First-principles data

Formula  Space group  Theory  Result
γ-eucryptite (LiAlSiO4)  Pc  r²SCAN  rms vibrational amplitude of lithium along a single axis at T = 0 K 0.085 Å; rms vibrational amplitude of aluminum along a single axis at T = 0 K 0.044 Å; rms vibrational amplitude of silicon along a single axis at T = 0 K 0.042 Å; rms vibrational amplitude of oxygen along a single axis at T = 0 K 0.057 Å
half-Heusler TmNiBi  -  r²SCAN  rms vibrational amplitude of thulium along a single axis at T = 0 K 0.032 Å; rms vibrational amplitude of nickel along a single axis at T = 0 K 0.044 Å; rms vibrational amplitude of bismuth along a single axis at T = 0 K 0.030 Å
triclinic lithium diarsenate  P-1, no. 2  r²SCAN  rms vibrational amplitude of lithium along a single axis at T = 0 K 0.081 Å; rms vibrational amplitude of arsenic along a single axis at T = 0 K 0.037 Å; rms vibrational amplitude of oxygen along a single axis at T = 0 K 0.060 Å
orthorhombic Ti4GaC2  Cmcm, no. 63  r²SCAN  rms vibrational amplitude of titanium along a single axis at T = 0 K 0.039 Å; rms vibrational amplitude of gallium along a single axis at T = 0 K 0.039 Å; rms vibrational amplitude of carbon along a single axis at T = 0 K 0.052 Å
orthorhombic KNd2CuS4  Cmcm, no. 63  r²SCAN  rms vibrational amplitude of potassium along a single axis at T = 0 K 0.066 Å; rms vibrational amplitude of neodymium along a single axis at T = 0 K 0.036 Å; rms vibrational amplitude of copper along a single axis at T = 0 K 0.053 Å; rms vibrational amplitude of sulfur along a single axis at T = 0 K 0.053 Å
La3Ir3O11  Pn-3  r²SCAN  rms vibrational amplitude of lanthanum along a single axis at T = 0 K 0.034 Å; rms vibrational amplitude of iridium along a single axis at T = 0 K 0.025 Å; rms vibrational amplitude of oxygen along a single axis at T = 0 K 0.054 Å
monoclinic KErW  C2/c, no. 15  r²SCAN  rms vibrational amplitude of potassium along a single axis at T = 0 K 0.060 Å; rms vibrational amplitude of erbium along a single axis at T = 0 K 0.031 Å; rms vibrational amplitude of tungsten along a single axis at T = 0 K 0.027 Å; rms vibrational amplitude of oxygen along a single axis at T = 0 K 0.056 Å
monoclinic gadolinium sesquichloride  C2/m, no. 12  r²SCAN+rVV10  rms vibrational amplitude of gadolinium along a single axis at T = 0 K 0.036 Å; rms vibrational amplitude of chlorine along a single axis at T = 0 K 0.055 Å
L12 TiAl3  Pm-3m  r²SCAN  rms vibrational amplitude of titanium along a single axis at T = 0 K 0.042 Å; rms vibrational amplitude of aluminum along a single axis at T = 0 K 0.050 Å
half-Heusler TbNiSb  F-43m  r²SCAN  rms vibrational amplitude of terbium along a single axis at T = 0 K 0.032 Å; rms vibrational amplitude of nickel along a single axis at T = 0 K 0.045 Å; rms vibrational amplitude of antimony along a single axis at T = 0 K 0.034 Å
HfVP  Pnma  r²SCAN  rms vibrational amplitude of hafnium along a single axis at T = 0 K 0.027 Å; rms vibrational amplitude of vanadium along a single axis at T = 0 K 0.037 Å; rms vibrational amplitude of phosphorus along a single axis at T = 0 K 0.042 Å
trigonal LaGaTeO6  P-31c, no. 163  r²SCAN  rms vibrational amplitude of lanthanum along a single axis at T = 0 K 0.035 Å; rms vibrational amplitude of gallium along a single axis at T = 0 K 0.037 Å; rms vibrational amplitude of tellurium along a single axis at T = 0 K 0.029 Å; rms vibrational amplitude of oxygen along a single axis at T = 0 K 0.056 Å
La5O2NS4  C2/m  r²SCAN  rms vibrational amplitude of lanthanum along a single axis at T = 0 K 0.034 Å; rms vibrational amplitude of oxygen along a single axis at T = 0 K 0.059 Å; rms vibrational amplitude of nitrogen along a single axis at T = 0 K 0.060 Å; rms vibrational amplitude of sulfur along a single axis at T = 0 K 0.053 Å
rhombohedral KErTe2  R-3m, no. 166  r²SCAN+rVV10  rms vibrational amplitude of potassium along a single axis at T = 0 K 0.063 Å; rms vibrational amplitude of erbium along a single axis at T = 0 K 0.037 Å; rms vibrational amplitude of tellurium along a single axis at T = 0 K 0.040 Å
NaCl-type strontium monosulfide  -  r²SCAN+rVV10  rms vibrational amplitude of strontium along a single axis at T = 0 K 0.042 Å; rms vibrational amplitude of sulfur along a single axis at T = 0 K 0.053 Å
monoclinic AgGeSbO5  C2/c, no. 15  r²SCAN  rms vibrational amplitude of silver along a single axis at T = 0 K 0.048 Å; rms vibrational amplitude of germanium along a single axis at T = 0 K 0.034 Å; rms vibrational amplitude of antimony along a single axis at T = 0 K 0.029 Å; rms vibrational amplitude of oxygen along a single axis at T = 0 K 0.058 Å